Calculated properties

When the (11-20) surface plane of iridium boride IrB3 (P-6m2) (7.3-Å-thick slab) is calculated with SG4, the work function Φ is 5.37 eV.

When an osmium dopant on an iron site (Os_Fe) in barium ruthenium iron oxide Ba2RuFeO6 (Fm-3m) (1 out of 4) is calculated with r2SCAN (remark: not the ground state; doubtful: it includes the strain energy of another functional's geometry), the energy of substitution is 1.72 eV.

We ran HISS on the (110) surface plane of intermetallic Co3Al (Fm-3m) (4.0-Å-thick slab) (remark: doubtful: the cells may be in different spin or electronic states, so their differences needn't come from the stated change) and found that its DOS within ~0.2 eV of EF is 0.273 states/eV per atom, its electron spin polarization in an energy window around EF is 13.01 % and its highest spin moment of any atom is 2.122 μB.

When a tantalum dopant on a bismuth site (Ta_Bi) in yttrium bismuth oxide Y2BiO2 (I4/mmm) (1 out of 5) is calculated with r2SCAN, the energy of substitution is 4.60 eV.

When an arsenic dopant on a selenium site (As_Se) (site 6 of 6) in ordered In0.25Ga0.75Te0.25Se0.75 (P1) (1 out of 12) is calculated with revPBE0 (remark: doubtful), the calculated widest DOS gap near the Fermi level EF is 0.237 eV, the calculated gap between the highest occupied and lowest unoccupied levels is 0.000 eV, the M_tot per cell is 0.500 μB and the highest spin moment of any atom is 0.141 μB.

We ran HSE06 on HgGa2Se2Te2 (C2) and found that its calculated widest DOS gap near the Fermi level EF is 1.453 eV and its calculated gap between the highest occupied and lowest unoccupied levels is 1.453 eV.

We ran PBEsol on the (11-20) surface of CsNdS2 (R-3m) (6.3 Å film) and found that its surface formation energy is 0.58 J m⁻².

We ran PET-MAD-S 1.6 (machine-learned potential) on a neutral Al vacancy in Ti7Al6 (R-3m) (52-atom cell, Ti-rich) and found that its formation enthalpy is 1.02 eV.

When the (10-10) surface plane of C14 TiZn2 (P6_3/mmc) (8.6-Å-thick slab) is calculated with r2SCAN, the DOS within ~0.2 eV of EF is 0.426 states/eV per atom, the electron spin polarization in an energy window around EF is 17.45 % and the highest spin moment of any atom is 1.190 μB.

When the (001) surface plane of lanthanum platinum germanide LaPtGe2 (Cmcm) (6.6-Å-thick slab) is calculated with r2SCAN, the DOS within ~0.2 eV of EF is 0.740 states/eV per atom.

We ran HSE06 on the (010) surface of LaCo2Ga5 (Immm) (17.1 Å film) (remark: doubtful: it includes the strain energy of another functional's geometry) and found that its surface formation energy is 1.33 J m⁻².

We ran LDA (VWN) on the (100) surface plane of intermetallic Ta4Mo (I4/m) (18.2-Å-thick slab) (remark: doubtful: it includes the strain energy of another functional's geometry) and found that its surface formation energy is 3.12 J m⁻².